Simulation summary

NbPN3 (space group Amm2)
functional: r²SCAN
ε_2 at 3 eV excluding the intraband (Drude) term: 2.3
ε_2 at 5 eV excluding the intraband (Drude) term: 5.4

Ti3Al5 (space group P4/mmm)
functional: r²SCAN
ε_2 at 0.5 eV excluding the intraband (Drude) term: 61
ε_2 at 0.75 eV excluding the intraband (Drude) term: 57
ε_2 at 1 eV excluding the intraband (Drude) term: 38
ε_2 at 1.25 eV excluding the intraband (Drude) term: 31
ε_2 at 1.5 eV excluding the intraband (Drude) term: 26
ε_2 at 2 eV excluding the intraband (Drude) term: 21

V2NiAl (space group P4/mmm)
functional: r²SCAN
ε_2 at 3 eV excluding the intraband (Drude) term: 19
ε_2 at 5 eV excluding the intraband (Drude) term: 9.3

Zr4Sn2CN (space group P-3m1)
functional: r²SCAN
ε_2 at 0.5 eV excluding the intraband (Drude) term: 49
ε_2 at 0.75 eV excluding the intraband (Drude) term: 34
ε_2 at 1 eV excluding the intraband (Drude) term: 30
ε_2 at 1.25 eV excluding the intraband (Drude) term: 21
ε_2 at 1.5 eV excluding the intraband (Drude) term: 16
ε_2 at 2 eV excluding the intraband (Drude) term: 15

Cu2Ag2Zn3 (space group C2/m)
functional: r²SCAN
ε_2 at 3 eV excluding the intraband (Drude) term: 9.9
ε_2 at 5 eV excluding the intraband (Drude) term: 3.7

Ba2CuAu3Ge4 (space group P-4m2)
functional: r²SCAN
ε_2 at 0.5 eV excluding the intraband (Drude) term: 56
ε_2 at 0.75 eV excluding the intraband (Drude) term: 32
ε_2 at 1 eV excluding the intraband (Drude) term: 18
ε_2 at 1.25 eV excluding the intraband (Drude) term: 21
ε_2 at 1.5 eV excluding the intraband (Drude) term: 17
ε_2 at 2 eV excluding the intraband (Drude) term: 12

CaMg7Cu5 (space group Imm2)
functional: r²SCAN
ε_2 at 3 eV excluding the intraband (Drude) term: 6.9
ε_2 at 5 eV excluding the intraband (Drude) term: 2.7

TiTc4Al (space group Cmmm)
functional: r²SCAN
ε_2 at 0.5 eV excluding the intraband (Drude) term: 48
ε_2 at 0.75 eV excluding the intraband (Drude) term: 38
ε_2 at 1 eV excluding the intraband (Drude) term: 35
ε_2 at 1.25 eV excluding the intraband (Drude) term: 30
ε_2 at 1.5 eV excluding the intraband (Drude) term: 30
ε_2 at 2 eV excluding the intraband (Drude) term: 38

LaTaCo (space group P4/nmm)
functional: r²SCAN
ε_2 at 0.5 eV excluding the intraband (Drude) term: 30
ε_2 at 0.75 eV excluding the intraband (Drude) term: 15
ε_2 at 1 eV excluding the intraband (Drude) term: 15
ε_2 at 1.25 eV excluding the intraband (Drude) term: 23
ε_2 at 1.5 eV excluding the intraband (Drude) term: 27
ε_2 at 2 eV excluding the intraband (Drude) term: 22

Ta6RhIr5 (space group Immm)
functional: r²SCAN
ε_2 at 0.5 eV excluding the intraband (Drude) term: 39
ε_2 at 0.75 eV excluding the intraband (Drude) term: 18
ε_2 at 1 eV excluding the intraband (Drude) term: 9.9
ε_2 at 1.25 eV excluding the intraband (Drude) term: 6.3
ε_2 at 1.5 eV excluding the intraband (Drude) term: 6.7
ε_2 at 2 eV excluding the intraband (Drude) term: 15

HfTi2Nb2 (space group P2_1/m)
functional: r²SCAN
ε_2 at 3 eV excluding the intraband (Drude) term: 16
ε_2 at 5 eV excluding the intraband (Drude) term: 11

La2Rh3AgGe4 (space group P-4m2)
functional: r²SCAN
ε_2 at 0.5 eV excluding the intraband (Drude) term: 91
ε_2 at 0.75 eV excluding the intraband (Drude) term: 61
ε_2 at 1 eV excluding the intraband (Drude) term: 33
ε_2 at 1.25 eV excluding the intraband (Drude) term: 23
ε_2 at 1.5 eV excluding the intraband (Drude) term: 14
ε_2 at 2 eV excluding the intraband (Drude) term: 10

VFeCoSi (space group F-43m)
functional: r²SCAN
ε_2 at 3 eV excluding the intraband (Drude) term: 30
ε_2 at 5 eV excluding the intraband (Drude) term: 8.7

Ca4Ni3(CN)2C (space group C2/m)
functional: r²SCAN
ε_2 at 3 eV excluding the intraband (Drude) term: 5.8
ε_2 at 5 eV excluding the intraband (Drude) term: 3.8

Ti2TaV2B6 (space group Cmmm)
functional: r²SCAN
ε_2 at 0.5 eV excluding the intraband (Drude) term: 60
ε_2 at 0.75 eV excluding the intraband (Drude) term: 47
ε_2 at 1 eV excluding the intraband (Drude) term: 37
ε_2 at 1.25 eV excluding the intraband (Drude) term: 30
ε_2 at 1.5 eV excluding the intraband (Drude) term: 25
ε_2 at 2 eV excluding the intraband (Drude) term: 21

Sr4Pt3Zn (space group Pmm2)
functional: r²SCAN
ε_2 at 3 eV excluding the intraband (Drude) term: 7.6
ε_2 at 5 eV excluding the intraband (Drude) term: 4.5